{"formula": "non-crystalline HfO₂ carrying 6.7 OH per nm² of surface", "case": "O atom (bonded to C and Ti, and to Hf of the surface; one of 3 alike) of intact adsorbed Ti(OMe)4, surface concentration Γ = 0.84 nm⁻²", "xc": "r2SCAN ΔSCF on r2SCAN+rVV10 geometries", "remark": "its lab check passed, but had no case like this; one small patch, and a learned potential made the glass; a bond of the surface opens", "core-level O 1s binding energy (from the vacuum level of the adsorbate-free surface, calibrated to one measured line) [eV]": 536.02, "core-level O 1s binding-energy shift (relative to the substrate's own line) [eV]": 1.67, "initial-state part of the O 1s shift (relative to the substrate's own line) [eV]": 1.10, "final-state (screening) part of the O 1s shift (relative to the substrate's own line) [eV]": 0.57}
{"formula": "(101)-oriented α-cristobalite SiO₂ with a single-silanol surface concentration of 4.9 × 10¹⁴ cm⁻²", "case": "O atom (in C5H14OSbSiTe; bonded to C and Sb; accepting an H bond from O) of the adsorbed product of the step O-Sb(OEt)2* + Te(SiMe3)2 → O-Sb(OEt)(Te(SiMe3))* + SiMe3(OEt) (earlier: Sb(OEt)3 binds at O-H and loses OEt as EtOH), surface concentration Γ = 0.61 nm⁻²", "xc": "PBEsol ΔSCF on r2SCAN+rVV10 geometries", "remark": "its lab check passed, but had no case like this; the product may have lower forms; less sure, as electrons probably drifted into a level that the hole pulls down", "core-level O 1s binding energy (from the vacuum level of the adsorbate-free surface, calibrated to one measured line) [eV]": 537.29, "core-level O 1s binding-energy shift (relative to the substrate's own line) [eV]": -0.65}